DFT results

Calculations on interstitial O (charge -2; 6.5 Å into the amorphous InGa3Zn2O8 from the interface; nearest its centre are O at 0.0 Å, Ga at 1.9 Å and Zn at 2.0 Å) in a stack of amorphous Al$_2$O$_3$/amorphous InGa$_3$Zn$_2$O$_8$ heterostructure with PBEsol on HSE06 geometries (remark: atoms' shifts narrowly missed their lab check; one small model of the interface; includes a wider rearrangement of the stack; atoms move off their sites) yield a defect-induced initial-state Ga 2p core-level shift for one atom 1.9 Å from the defect center of -0.35 eV, a defect-induced initial-state Zn 2p core-level shift for one atom 2.0 Å from the defect center of -0.36 eV, a defect-induced initial-state In 3d core-level shift for one atom 2.2 Å from the defect center of -0.41 eV, a defect-induced initial-state In 3d core-level shift for one atom 2.3 Å from the defect center of -0.30 eV, a defect-induced initial-state O 1s core-level shift for one atom 2.7 Å from the defect center of -0.37 eV and a defect-induced initial-state O 1s core-level shift for one atom 2.9 Å from the defect center of -0.43 eV. Calculations on a Ga dangling bond (backed by three N) (charge 0; spin moment 1 μB; 0.7 Å into the GaN from the interface; nearest its centre are Ga at 0.0 Å, N at 2.0 Å and N at 2.0 Å) in a stack of SiO$_2$ layer on the (1$\bar{1}$00) surface of GaN with PBEsol on HSE06 geometries (remark: atoms' shifts narrowly missed their lab check; one small model of the interface) yield a defect-induced initial-state Ga 2p core-level shift for one atom 0.0 Å from the defect center of 0.19 eV, a change in N 1s binding energy on introducing the defect (initial-state model, 2-atom average for the lower-valued of 2 kinds of site 2.0 Å from the defect centre) of 0.01 eV, an initial-state N 1s core-level shift (CLS) in binding energy due to the defect for a single atom at 2.0 Å from its centre (higher in value of 2 inequivalent sites there) of 0.14 eV, a defect-induced initial-state O 1s core-level shift for one atom 3.0 Å from the defect center of 0.18 eV, a defect-induced initial-state Si 2p core-level shift for one atom 3.0 Å from the defect center of 0.05 eV and an initial-state contribution to the defect-induced Ga 2p binding-energy shift ΔE$_B$, averaged over 6 atoms at a distance of 3.2 Å from the defect center of 0.01 eV. With PBEsol on HSE06 geometries, we obtain for Al on Ga's site with added H (charge +1; 6.3 Å into the amorphous InGaZnO4 from the interface; nearest its centre are O at 1.1 Å, H at 1.3 Å and Al at 1.3 Å) in a stack of amorphous SiO$_2$ on an amorphous InGaZnO$_4$ substrate (structural model 2) (remark: atoms' shifts narrowly missed their lab check; one small model of the interface; includes a wider rearrangement of the stack) a defect-induced initial-state Ga 2p core-level shift for one atom 3.5 Å from the defect center of 0.32 eV, a defect-induced initial-state Zn 2p core-level shift for one atom 3.7 Å from the defect center of 0.34 eV, a defect-induced initial-state Ga 2p core-level shift for one atom 3.8 Å from the defect center of 0.02 eV and a defect-induced initial-state Zn 2p core-level shift for one atom 4.3 Å from the defect center of 0.04 eV.